## bare β-Mo2N(001), reaction SiMe3(NMe2) → SiMe3* + NMe2* (SiMe3(NMe2) = (dimethylamino)trimethylsilane), 1.44 nm² cell
r2SCAN+rVV10 results
remark: r2SCAN+rVV10's magnetism here may be an artefact; the slab has a lower form
dTS(Si–N) of the bond cleaved in the reaction: 2.02 Å
lower bound on the imaginary frequency of the transition state: 100 cm-1